{"formula": "tetragonal CoPt(100) on top of orthorhombic GeSe(001)", "xc": "r²SCAN+rVV10", "minimum atom–atom distance between film and substrate [Å]": 2.34, "interfacial dipole shift [eV]": 0.08}
{"formula": "orthorhombic Nb3B4(001) on top of 4H SiC(10-10)", "xc": "r²SCAN+rVV10", "minimum atom–atom distance between film and substrate [Å]": 2.32, "interfacial dipole shift [eV]": -0.69}
{"formula": "P63/mmc Pt2B(0001) on Pnma YScO3(001)", "xc": "r²SCAN+rVV10", "minimum atom–atom distance between film and substrate [Å]": 2.07, "interfacial dipole shift [eV]": 1.74}
{"formula": "monoclinic MoTe2(001) on top of cubic GaAs(110)", "xc": "r²SCAN+rVV10", "minimum atom–atom distance between film and substrate [Å]": 3.43, "interfacial dipole shift [eV]": -0.03}
{"formula": "tetragonal ZnSiAs2(101) on top of orthorhombic Sr2In2O5(100)", "xc": "r²SCAN+rVV10", "minimum atom–atom distance between film and substrate [Å]": 1.60}
{"formula": "C2/m CuAl(001) on R-3m LaCuO2(01-12)", "xc": "r²SCAN+rVV10", "minimum atom–atom distance between film and substrate [Å]": 1.78, "interfacial dipole shift [eV]": 1.47}
{"formula": "hexagonal Er(0001) on top of tetragonal AgInSe2(101)", "xc": "r²SCAN+rVV10", "minimum atom–atom distance between film and substrate [Å]": 2.71, "interfacial dipole shift [eV]": -1.42}
{"formula": "Fm-3m ErSb(100) on Pm-3m BaZrO3(100)", "xc": "r²SCAN+rVV10", "minimum atom–atom distance between film and substrate [Å]": 2.35, "interfacial dipole shift [eV]": 3.72}
{"formula": "tetragonal Ta2Se(001) on top of cubic C(100)", "xc": "r²SCAN+rVV10", "minimum atom–atom distance between film and substrate [Å]": 1.95}
{"formula": "hexagonal WC(10-10) on top of cubic Ge(100)", "xc": "r²SCAN+rVV10", "minimum atom–atom distance between film and substrate [Å]": 2.04, "interfacial dipole shift [eV]": 1.02}
{"formula": "cubic HoMg(100) on top of tetragonal BaWO4(001)", "xc": "r²SCAN+rVV10", "minimum atom–atom distance between film and substrate [Å]": 2.13, "interfacial dipole shift [eV]": 0.29}
{"formula": "P63/mmc Co(0001) on Fm-3m SrCl2(111)", "xc": "r²SCAN+rVV10", "minimum atom–atom distance between film and substrate [Å]": 2.61, "interfacial dipole shift [eV]": 1.21}